Compound; Case; Functional; Remark; P 2p3/2 core-level shift with respect to P bound to 3 H atoms in gaseous PH₃ [eV]; P 2p3/2 BE shift, initial-state part (reference: P bonded to 3 H in gas-phase PH₃) [eV]; Final-state contribution to the P 2p3/2 core-level shift relative to P bonded to 3 H in gas-phase PH₃ [eV]
clean In₀.₅Ga₀.₅As(110); P atom (bonded to 3 H, and to Ga of the surface) of intact adsorbed PH3, at a coverage of 0.69/nm²; r2SCAN ΔSCF on r2SCAN+rVV10 geometries; "not checked against measurements; the alloy is an ordered stand-in"; -0.80; 1.85; -2.65